Computed values

* a-Nb$_{0.8}$Hf$_{0.2}$O$_{1.75}$N$_{0.44}$/GaN interface: dielectric-dependent PBE0 (remark: a learned potential made the glass) calculated band gap of the dielectric 3.789 eV
* a-Ca$_{2}$Sc$_{2}$O$_{5}$/SiGe interface: dielectric-dependent PBE0 (remark: a learned potential made the glass; this method failed its lab check) calculated band gap of the dielectric 5.651 eV
* amorphous Mg0.9Al0.1O1.05 on 4H-SiC: dielectric-dependent PBE0 (remark: a learned potential made the glass) calculated band gap of the dielectric 5.723 eV
* amorphous Ti0.7Mg0.3O1.7 on In2AsP: dielectric-dependent PBE0 (remark: a learned potential made the glass; this method failed its lab check) calculated band gap of the dielectric 4.979 eV